Formula & System & Method & Remark & Result \\
\hline
perovskite KTaO3 & (001) film at -1% biaxial strain, space group P4mm, pseudocubic axes a ≤ b & PBEsol on r2SCAN+rVV10 geometries & not checked against measurements & site-averaged aa component of the K Born effective charge tensor 1.16 e; average Born effective charge of K along the b axis 1.16 e; mean Born effective charge Z*$_{cc}$ of K 1.15 e; site-averaged aa component of the Ta Born effective charge tensor 8.73 e; average Born effective charge of Ta along the b axis 8.73 e; mean Born effective charge Z*$_{cc}$ of Ta 8.38 e \\
perovskite polymorph of KNbO$_{3}$ & Amm2 phase, (001) film biaxially strained by +1%, pseudocubic setting with a ≤ b & PBEsol on r2SCAN+rVV10 geometries & not checked against measurements & site-averaged aa component of the K Born effective charge tensor 1.17 e; average Born effective charge of K along the b axis 1.17 e; mean Born effective charge Z*$_{cc}$ of K 1.14 e; site-averaged aa component of the Nb Born effective charge tensor 7.35 e; average Born effective charge of Nb along the b axis 7.35 e; mean Born effective charge Z*$_{cc}$ of Nb 8.86 e \\